Calculated properties

1. gas-phase oxidative addition Ru(chd)(CO)2 + PH3 → RuH(PH2)(chd)(CO)2, chd: 1,3-cyclohexadiene: ωB97X-D3(BJ) (remark: a species has a lower, rearranged form; the path may end in a higher isomer of the product) q_Hirshfeld(Ru) in the product 0.28 e
2. gas-phase oxidative addition Ru(CH3)Cp(CO) + HBr → RuH(CH3)CpBr(CO): ωB97X-D3(BJ) (remark: a species has a lower, rearranged form) q_Hirshfeld(Ru) in the product 0.36 e